Calculated properties

Crystal  Space group  System  Theory  Result
iridium monoboride  F-43m, no. 216  -  HSE06+D3  magnetic moment 0.00 μB/atom
V8O15F  Pmm2, no. 25  gap: HSE06, wavelength: 365, period: 100, width: 30, height: 150  Meep, on r²SCAN+U  wire-grid extinction ratio at 365 nm 14.3 dB; wire-grid transmittance at 365 nm 75 %
SnBe8Te10  P2221, no. 17  -  r²SCAN+rVV10  density 5.23 g/cm³; energy above competing phases 23 meV/atom; cohesive energy 3.53 eV/atom
Cu6CaO8  Fm-3m, no. 225  -  r2SCAN meta-GGA  density 4.75 g/cm³; energy above competing phases 78 meV/atom; cohesive energy 4.25 eV/atom; states at Fermi level 0.16 per eV per atom